Computed values

formula & case & method & remark & Mg-Ga distance in the product between the atoms that were meant to bond [Å] & C-N internuclear distance across the new bond in the optimized product structure [Å] \\
\hline
clean GaN(11-20) & reaction Mg(C5H5)2(g) → MgC5H5* + C5H5* (dissociative adsorption; MgC5H5 goes to the Ga atom and C5H5 to the N atom) at two bonded surface atoms (bare Ga and bare N), 1.14 nm² cell & r2SCAN+rVV10 & one fragment hasn't reached its own site & 3.13 & 1.52 \\